* monoclinic hafnia [P21/c], oxygen-site tellurium (Te_{O}), charge +1, spin 1/2, on the O site with 3 Hf at a mean 2.08 Å, about C1 symmetry, nucleus: Hf with 6 O at 2.02 to 2.29 Å and 1 Te at 2.68 Å, 2.68 Å from the atom with the most spin: HSE06 (remark: this charge is never the stable one; the isotropic part lacks core polarization) principal ¹⁷⁷Hf hyperfine value (smallest in size) 82.5 MHz, principal ¹⁷⁷Hf hyperfine value (middle in size) 84.3 MHz, principal ¹⁷⁷Hf hyperfine value (largest in size) 119 MHz